r²SCAN predicts that Mn2Ca3O7 (space group Cmc2_1) has a compression modulus of 168 GPa.

r²SCAN predicts that the (122) face of Fe3Mn13 (space group Amm2) has a specific surface energy of 1.86 J/m2.

HSE06 gives Sn2Mg2AsP3 (space group C2) a calculated smallest direct band-gap energy E_g,dir of 1.87 eV.

r²SCAN gives the (105) surface of Ti3Pd2 (space group P4/mmm) a specific surface energy of 1.75 J/m2.

r²SCAN predicts that Eu2CoRu3Ge4 (space group P-4m2) has a volume of 18.0 Å3/atom.

diffusion Monte Carlo on cohesion (with LDA's fixed nodes) predicts that Ba6N3Br2F (space group C2/m) has a diffusion Monte Carlo cohesive energy of 3.96 eV per atom.

r²SCAN predicts that Zr2CoSi2 (space group C2/m) has a D_calc of 6.18 g/cc, a decomposition energy ΔE_d (compound minus competing phases) of -7 meV/atom, an E_coh per atom of 5.98 eV per atom and a density of states at the Fermi level of 0.37 per eV per atom.

G0W0@r²SCAN predicts that KLi2As (space group Pmmn) has a calculated direct–fundamental quasiparticle gap difference (G₀W₀, electron–hole interaction neglected) of 0.00 eV.

r²SCAN predicts that the (010) face of Al3IrSc4 (space group Pmmm) has a specific surface energy of 1.37 J/m2.

r²SCAN+rVV10 predicts that Mg4Te3Se (space group P-4m2) has a volume of 31.4 Å3/atom.

PBEsol+DMFT at 600 K with a fixed double counting gives GaMn7N2 (space group P4/mmm) a DMFT magnetic-ion character of the band-edge states (lesser of the two edge values, 0 if there is no gap or a broad band defines it) of 0.00 % and a mean persistent Mn moment (DMFT) of 3.09 Bohr magnetons.

r²SCAN+U predicts that hexagonal InFeO3 (space group P6_3/mmc) has a compression modulus of 188 GPa.

r²SCAN predicts that the (10-11) face of MgTe6O13 (space group R-3) has a specific surface energy of 0.44 J/m2.

r²SCAN predicts that the (10-1) face of Mn2MoP12 (space group C2/c) (no spin) has a specific surface energy of 1.18 J/m2.

r²SCAN gives the (01-12) face of discandium carbide (space group P-3m1) a work function φ of 3.13 eV.

HSE06 predicts that ScBiO4 (space group Cmmm) has a calculated E_gap of 1.75 eV.

HSE06 predicts that SnTiO4 (space group Cmmm) has a calculated smallest direct band-gap energy E_g,dir of 3.40 eV.

r²SCAN gives Sc4SbS3 (space group Cmmm) a D_calc of 4.22 g/cc, a decomposition energy ΔE_d (compound minus competing phases) of 79 meV/atom, an E_coh per atom of 5.24 eV per atom and a density of states at the Fermi level of 0.48 per eV per atom.

derived from diffusion Monte Carlo on cohesion (with LDA's fixed nodes) and from the RPA on formation and cohesion (on r²SCAN's orbitals) gives orthorhombic beryllium silicon nitride a cohesive-energy deficit in the random-phase approximation (RPA) of 0.21 eV per atom.

r²SCAN+U predicts that FeCu2Na3O6 (space group C2/m) has a stabilisation energy of spiral magnetic order with respect to the lowest-energy collinear order of 0.2 meV per magnetic atom.

r²SCAN predicts that CrSmS3 (space group Pnma) has a shear modulus G of 56 GPa and a Young's modulus (Y) of 141 GPa.

r²SCAN gives the (110) face of L10 titanium monoaluminide a work function φ of 3.98 eV.

AFQMC on the volume (with the RPA's size correction) predicts that GaMg2SbN4 (space group Pmn2_1) has a bulk modulus K calculated with AFQMC of 136.8 GPa, a volume from auxiliary-field quantum Monte Carlo of 12.90 Å3/atom and a relative change in cell volume on going from DFT to auxiliary-field QMC of 0.5 %.

GGA-PBEsol gives Ni2La3Ge2 (space group Immm) an enthalpy of formation of -0.65 eV per atom.